Computed values

A Mo atom (bonded to 2 O and 2 Cl, and to As of the surface) of intact adsorbed MoO2Cl2 on bare In0.5Ga0.5As(110) (coverage 0.69 per nm²) was studied in r²SCAN on r²SCAN+rVV10 geometries (remark: the alloy is an ordered stand-in), where its ground-state partial charge on Mo from Bader analysis equals 2.28 e.

Pd migration by the interstitial mechanism in Nb2N (space group P-31m) was studied in optB86b-vdW on r²SCAN geometries (remark: not checked against measurements; a lower, disordered structure isn't counted), where its migration barrier within the (001) plane equals 0.92 eV, its migration barrier in all three dimensions equals 2.44 eV and its formation energy of the highest transition state for Pd migration, referenced to bulk Pd equals 6.15 eV.

Si dangling bond back-bonded to two N and one O near the Si<sub>4</sub>O<sub>5</sub>N<sub>2</sub>/Si(001) interface (1.9 Å into the amorphous Si4O5N2 from interface 1, total charge +1, reaction: Si-H → bare Si + H on a nearby anion) was studied in DFT-r2SCAN (remark: one path at one site in one model; only H's modes are counted; not checked against measurements), where its forward-barrier shift from zero-point motion with hydrogen equals -0.101 eV, its zero-point energy of the transition state minus that of the reactant state, with deuterium equals -0.071 eV, its zero-point energy correction to the reverse barrier for hydrogen equals -0.161 eV, its zero-point vibrational energy correction to the reverse activation barrier, deuterium isotope equals -0.114 eV, its ΔZPE of reaction for H equals 0.060 eV and its reaction ZPE change, products minus reactants, with D equals 0.042 eV.

A surface Cu atom (bonded to 8 Cu, and to C and W of the adsorbate; 0.1 Å above the adsorbate-free surface's top heavy atom; one of 4 alike) beside reacted W(CO)6 (split into C5O5W (on Cu) and CO (on Cu)) on bare Cu(100) slab (coverage 0.99 per nm²) was studied in PBEsol ΔSCF on r²SCAN+rVV10 geometries (remark: its lab check passed, but had no case like this; other products may be lower), where its Cu 2p3/2 core-level binding energy relative to E<sub>F</sub> (calibrated against one experimental peak) equals 932.79 eV and its Cu 2p3/2 chemical shift referenced to the substrate's own Cu 2p3/2 line equals -0.03 eV.